A (111)-oriented surface of La24BiIn7O48 (Cm) was studied in r²SCAN (remark: may be polar), where its surface energy equals 0.92 J/m².